We ran PBEsol on HSE06 geometries on a Si substitutional on Hf in monoclinic HfO4Zr (Pc) (polar orthorhombic phase, Hf and Zr in alternate (001) planes, charge -1, spin 1/2, about C1 symmetry, nucleus: Zr with 7 O at 2.09 to 2.29 Å, 3.34 Å from the atom with the most spin) (remark: the isotropic part is numerically unsure by about 3 MHz; the isotropic part lacks core polarization) and found that its isotropic hyperfine parameter a for zirconium-91 is -8.22 MHz.

We ran RPBE//r2SCAN+rVV10 on the reaction Ge2H6(g) + Cl* → GeH3* + GeH3Cl(g) (exchange with a surface group; the two bonds swap partners) at a surface Si atom on Cl/Si(001)-(2×1) (2.36 nm² cell) (remark: not checked against measurements) and found that its reactant adsorption energy (negative if bound) is 0.15 eV and its reaction energy ΔE, separated reactants → separated products, at the most favorable site found is 0.25 eV.